HgBeSe2 (space group I-42d), temperature: 300, carriers: holes, doping: 19 by r²SCAN → polar phonon's effective energy 16 meV, longitudinal modulus, as AMSET was given it 103 GPa
LaBiSb (space group Cmce) by r2SCAN+rVV10 → shear modulus 28 GPa, Young's modulus 73 GPa
InCrCl6 (0 0 1) (space group C2) by r²SCAN → surface energy 0.0 J/m2
Zn2Sn2Sb3P (space group C2), (001) surface by r2SCAN+rVV10 (remark: may be polar) → surface energy 0.7 J/m2
Li4V2F9 (space group P-3c1) by r²SCAN → volume 10 Å³/atom
La4Rh2Br3 (space group R-3m) by r2SCAN+D4 → bulk modulus 30 GPa
Ni3PtSi4 (space group P2_1/m) by r²SCAN → shear modulus 92 GPa, Young's modulus 236 GPa
Ni3Sn4 (0 0 1) (space group C2/m), spin-paired calculation by r²SCAN → work function 4.4 eV
Sn2Sb2Te4S (space group P-3m1) by HSE06+D3 → volume 29 Å³/atom
Cu2ZnSnTe3Se (space group Cm) by HSE (remark: with a line 91% as strong at 212 cm⁻¹) → frequency of the strongest infrared line in HSE06 195 cm⁻¹
Ba2La2O5 (space group Pnma), (100) surface by r²SCAN → surface energy 0.8 J/m2
IrB3 (space group P6_3/mmc) by Ziman's formula (on r2SCAN's electron-phonon coupling, with PBEsol's spin-orbit correction) → rise of the phonon-limited resistivity with temperature at 300 K in r2SCAN, with any correction for spin-orbit coupling 0.386 % per K